| compound | symmetry | theory | bulk modulus B0 [GPa] |
|---|---|---|---|
| monoclinic Sr2CPNIBr | No. 6 | MACE-MPA-0 (machine-learned potential) | 28 |